Calculated properties

Y2Cu2O2TeSe (space group P4mm, tetragonal); HSE06 + spin-orbit coupling; carrier concentration n = p in the undoped material at 900 K: 5.1e+14 per cm³
ThCuPO (space group P4/nmm); r²SCAN + spin-orbit coupling (remark: The undoped crystal's own electrons and holes change the coefficient by 10 μV/K or more up to 10²⁰ per cm³ at 300 K, up to 10²⁰ at 600 K and up to 10²⁰ at 900 K, and the second set's often at heavier doping and lower temperature too. Those values hang on the overlap, and on giving electrons and holes the same relaxation time. r2SCAN can close a real gap); carrier concentration n = p in the undoped material at room temperature: 4.3e+19 per cm³; carrier concentration n = p in the undoped material at 600 K: 7.8e+19 per cm³; carrier concentration n = p in the undoped material at 900 K: 1.2e+20 per cm³
TiGeO4 (space group Cmmm, orthorhombic); r²SCAN + spin-orbit coupling; carrier concentration n = p in the undoped material at 900 K: 2.8e+15 per cm³
gamma-orthorhombic B; r²SCAN + spin-orbit coupling; carrier concentration n = p in the undoped material at 900 K: 1.1e+16 per cm³